When Cl on O's site in amorphous In-Ga oxide (In:Ga = 1:5) (at an O site originally bonded to Ga at 1.87 Å, Ga at 1.91 Å, Ga at 1.92 Å) is calculated with HISS (remark: a learned potential made the glass; not checked against measurements; one site in one model; includes a lasting rearrangement of the glass), the energy of reaction of ½Cl₂ with the oxygen vacancy of charge 0 to give a filled site of charge +1 (Fermi level at the bottom of the conduction band, negative if energetically favourable) is -1.56 eV and the energy of reaction of ½Cl₂ with the oxygen vacancy of charge +2 to give a filled site of charge +1 (Fermi level at the bottom of the conduction band, negative if energetically favourable) is -1.90 eV. We ran DD-PBE0 on Cl_O in amorphous In-Ga-Zn-O (In:Ga:Zn = 4:2:3) (at an O site originally bonded to In at 2.05 Å, In at 2.10 Å, In at 2.11 Å) (remark: a learned potential made the glass; not checked against measurements; one site in one model; includes a lasting rearrangement of the glass) and found that its energy of reaction of ½Cl₂ with the oxygen vacancy of charge 0 to give a filled site of charge +1 (Fermi level at the bottom of the conduction band, negative if energetically favourable) is -1.37 eV and its energy of reaction of ½Cl₂ with the oxygen vacancy of charge +2 to give a filled site of charge +1 (Fermi level at the bottom of the conduction band, negative if energetically favourable) is -2.55 eV. We ran DFT (r2SCAN) on N_O in amorphous In-Ga-Zn-O (In:Ga:Zn = 1:4:1) (at an O site originally bonded to Ga at 1.85 Å, Ga at 1.91 Å, Ga at 2.01 Å) (remark: a learned potential made the glass; not checked against measurements, and a related check on crystals missed; one site in one model; includes a lasting rearrangement of the glass) and found that its energy of reaction of ½N₂ with the oxygen vacancy of charge 0 to give a filled site of charge -1 (Fermi level at the bottom of the conduction band, negative if energetically favourable) is -0.40 eV and its energy of reaction of ½N₂ with the oxygen vacancy of charge +2 to give a filled site of charge -1 (Fermi level at the bottom of the conduction band, negative if energetically favourable) is -0.07 eV.